First-principles data

Crystal	Symmetry	Case	Functional	Remark	Result
BaPbSn₂O₆	P4/mmm	-	PBEsol	-	minimum optical phonon frequency ω_min at the Γ point (imaginary modes negative) -82.98 1/cm
Pb₂SbVO₆	Pmm2	-0.5% uniaxial strain along [010]	PBEsol	-	average DOS within approximately ±0.2 eV of the Fermi level 0.307 states/eV per atom; spin polarization P close to the Fermi level 80.82 %; maximum local spin moment 1.123 μB; elastic strain energy 0.252 meV/atom; uniaxial normal stress (compression negative) -0.964 GPa
TiMoTe4	P-6m2	-3% biaxial strain in the (0001) plane	rev-vdW-DF2	-	lattice parameter a 3.527 Å; c 14.19 Å; density ρ 7.106 g/cm³; mean NN distance 2.746 Å; minimum distance from Mo to its nearest neighbors 2.735 Å; longest Mo bond length in the first coordination shell 2.735 Å
BiSbSe₂Te	-	two-dimensional crystal, +2% biaxial strain in its plane	LDA	without LO-TO splitting	highest-frequency Γ mode without LO–TO splitting 182 1/cm